## Al1 Br6 Cs2 Na1 (Fm$\bar{3}$m, cubic)
r2SCAN+D3(BJ) results
highest zone-center phonon frequency of the computed cell: 281.6 cm^-1

## KNaCuAs (Ama2)
HSE06 results
highest zone-center phonon frequency of the computed cell: 278.1 cm^-1
mixing energy relative to Na$_{2}$CuAs and K$_{2}$CuAs in the Cmcm structure: 34.85 meV per atom

## Cs1 F3 Li2 (I4/mmm, tetragonal)
r²SCAN results
highest zone-center phonon frequency of the computed cell: 435.6 cm^-1

## Ruddlesden-Popper Sr$_{2}$TiO$_{4}$
GGA-PBEsol results
highest zone-center phonon frequency of the computed cell: 814.0 cm^-1

## Cu1 O3 Ta1 (C2/m, monoclinic)
HSE06 results
highest zone-center phonon frequency of the computed cell: 948.9 cm^-1

## BaSrPb2O6 (I-42m)
MACE-MPA-0 (machine-learned potential) results
highest zone-center phonon frequency of the computed cell: 616.3 cm^-1

## CsRbGeBr2Cl2 (I4mm)
HSE06 results
highest zone-center phonon frequency of the computed cell: 207.8 cm^-1

## GaAl3P2NAs (Pm)
HSE06 results
highest zone-center phonon frequency of the computed cell: 621.4 cm^-1
mixing energy relative to GaAl$_{3}$N$_{3}$As and GaAl$_{3}$P$_{3}$As in the Pm structure: 114.7 meV per atom

## CuScW2O8 (C2/c)
SevenNet-0+D3(BJ) (machine-learned potential) results
highest zone-center phonon frequency of the computed cell: 803.5 cm^-1

## O1 Ra2 Rb2 S2 (Cm, monoclinic)
HSE06 results
highest zone-center phonon frequency of the computed cell: 300.1 cm^-1
mixing energy relative to Rb$_{2}$Ra$_{2}$O$_{3}$ and Rb$_{2}$Ra$_{2}$S$_{3}$ in the C2/m structure: 23.82 meV per atom

## Ca2 O3 Ta1 (C2/m, monoclinic), lattice fixed to that of Ca$_{2}$VO$_{3}$
MACE-MPA-0 (machine-learned potential) results
highest zone-center phonon frequency of the computed cell: 414.9 cm^-1

## S4 Si1 Sn3 Te4 (P1, triclinic)
rVV10 results
highest zone-center phonon frequency of the computed cell: 479.6 cm^-1
mixing energy relative to SiSTe and SnSTe in the P21/c structure: 0.028 meV per atom

## Ga1 Hf1 Ru2 (Immm, orthorhombic)
MACE-MPA-0 (machine-learned potential) results
highest zone-center phonon frequency of the computed cell: 206.3 cm^-1

## Cu1 Ta2 V1 (P4$_{2}$/mmc, tetragonal)
HSE06 results
remark: doubtful
highest zone-center phonon frequency of the computed cell: 276.3 cm^-1

## Pb4SnS3Te2 (Imm2)
PET-OMat-S (machine-learned potential) results
highest zone-center phonon frequency of the computed cell: 207.2 cm^-1

## Ba1 Ca2 O8 Sr1 (C2/m, monoclinic)
r2SCAN+D3(BJ) results
highest zone-center phonon frequency of the computed cell: 956.2 cm^-1

## Cd6Te5Se (P31m)
HSE06 results
highest zone-center phonon frequency of the computed cell: 169.8 cm^-1

## In1 Lu1 O8 V2 (I$\bar{4}$m2, tetragonal)
B3LYP+SOC results
highest zone-center phonon frequency of the computed cell: 934.7 cm^-1

## wurtzite CdSe (P6$_{3}$mc, hexagonal)
GGA-PBEsol results
highest zone-center phonon frequency of the computed cell: 193.2 cm^-1

## Ge1 S2 (P4$_{2}$/mnm, tetragonal)
MACE-MPA-0 (machine-learned potential) results
highest zone-center phonon frequency of the computed cell: 328.2 cm^-1

## wurtzite BeSe
GGA-PBEsol results
highest zone-center phonon frequency of the computed cell: 568.0 cm^-1

## MgZnCd2STe3 (Pm)
HSE06 results
highest zone-center phonon frequency of the computed cell: 311.6 cm^-1
mixing energy relative to MgZn$_{3}$STe$_{3}$ and MgCd$_{3}$STe$_{3}$ in the Pm structure: 3.722 meV per atom

## scheelite-type SrMoO$_{4}$ (I4$_{1}$/a, tetragonal)
r²SCAN results
highest zone-center phonon frequency of the computed cell: 897.3 cm^-1

## Br6 Cd1 Ir1 Rb1 (P312, trigonal)
LDA results
highest zone-center phonon frequency of the computed cell: 238.3 cm^-1